When PtSe4SnTl2 [I4/mcm] is calculated with r2SCAN+rVV10, the magnetic moment per atom is 0.00 μ_B/atom. When As4K3SnV [P2_1] is calculated with r²SCAN, the magnetic moment per atom is 0.00 μ_B/atom. When AuI4Rb [P2_1/c] is calculated with optB86b-vdW, the magnetic moment per atom is 0.00 μ_B/atom. We ran GGA-PBE on Li2PdPb [F-43m] and found that its magnetic moment per atom is 0.00 μ_B/atom. We ran GGA-PBEsol on AsBe3Co4 [Im-3m] and found that its magnetic moment per atom is 0.00 μ_B/atom. When B4MnTi [P6/mmm] is calculated with r²SCAN, the magnetic moment per atom is 0.00 μ_B/atom. When OsRe2Ti [Cmcm] is calculated with r²SCAN, the magnetic moment per atom is 0.00 μ_B/atom. We ran r2SCAN+U on CsF7V2 [C2] and found that its magnetic moment per atom is 0.00 μ_B/atom. When ussingite (AlHNa2O9Si3) is calculated with r²SCAN, the magnetic moment per atom is 0.00 μ_B/atom. When As2Se2S [Cm] is calculated with vdW-DF-cx, the magnetic moment per atom is 0.00 μ_B/atom. When GdBiAl2O6 [R3] is calculated with r²SCAN (remark: the magnetic order is undecided), the magnetic moment per atom is 0.70 μ_B/atom. When RbSb4TlZn4 [I4] is calculated with r²SCAN, the magnetic moment per atom is 0.00 μ_B/atom. We ran GGA-PBE on O6SrTa2 [C2/m] and found that its magnetic moment per atom is 0.00 μ_B/atom. We ran r²SCAN on half-Heusler CuMgSn and found that its magnetic moment per atom is 0.00 μ_B/atom. We ran r²SCAN on CdNa2O2 [Pbcn] and found that its magnetic moment per atom is 0.00 μ_B/atom. We ran GGA-PBE on Al2Li15Si3 [R3m] and found that its magnetic moment per atom is 0.00 μ_B/atom. We ran r2SCAN+U+rVV10 on Br6K2MnPd [P2_1/c] and found that its magnetic moment per atom is 0.00 μ_B/atom. When FeGaO5Sr2 [Ima2] is calculated with r2SCAN+U, the magnetic moment per atom is 0.00 μ_B/atom. When F2OV [Cc] is calculated with r²SCAN, the magnetic moment per atom is 0.00 μ_B/atom. When As2BaFeMn [Cccm] is calculated with r²SCAN, the magnetic moment per atom is 0.20 μ_B/atom. We ran r²SCAN on Li3Cr3Te4I4 [R3m] (remark: the magnetic order is undecided) and found that its magnetic moment per atom is 0.64 μ_B/atom. We ran GGA-PBE on As6Cr7Cs2 [C2/m] and found that its magnetic moment per atom is 0.00 μ_B/atom. When FO2Pa [P-3m1] is calculated with r2SCAN+rVV10, the magnetic moment per atom is 0.00 μ_B/atom. When beta-As2BaZn2 is calculated with r2SCAN+rVV10, the magnetic moment per atom is 0.00 μ_B/atom. When Br4SW [P-1] is calculated with GGA-PBE, the magnetic moment per atom is 0.00 μ_B/atom. When Cl2F4IrK [P4_2/mcm] is calculated with r²SCAN, the magnetic moment per atom is 0.00 μ_B/atom. We ran r²SCAN on F6Hg3Sn [R-3] and found that its magnetic moment per atom is 0.00 μ_B/atom. We ran r2SCAN+rVV10 on KTlCl2 [Fd-3m] and found that its magnetic moment per atom is 0.00 μ_B/atom. We ran rev-vdW-DF2 on HInO [Pmn2_1] and found that its magnetic moment per atom is 0.00 μ_B/atom. We ran r²SCAN on Co3Lu4 [I-43d] and found that its magnetic moment per atom is 0.00 μ_B/atom. When BrLiOPb [Pnma] is calculated with r²SCAN, the magnetic moment per atom is 0.00 μ_B/atom. When Ac2ClEuO4 [P4/mmm] is calculated with r2SCAN+rVV10, the magnetic moment per atom is 0.00 μ_B/atom.